Computed values

formula, system, functional, remark, cation–anion polar displacement along the film normal in cation plane 13 [Å], cation–anion polar displacement along the film normal in cation plane 14 [Å], cation–anion polar displacement along the film normal in cation plane 15 [Å], cation–anion polar displacement along the film normal in cation plane 16 [Å], cation–anion polar displacement along the film normal in cation plane 17 [Å]
Pt(001)/P4mm-BaTiO3(001)/Pt(001) junction in short circuit, "17 cation planes thick, ending in TiO2, fcc Pt strained to fit the film, abrupt single-domain model, with Sn in place of all the outermost cations at its top interface, polarized toward the top interface, reached by spontaneous reversal from the opposite polarity, planes counted from the interface that the polarization points away from", r2SCAN+rVV10, not checked against measurements, 0.18, 0.18, 0.18, 0.16, 0.47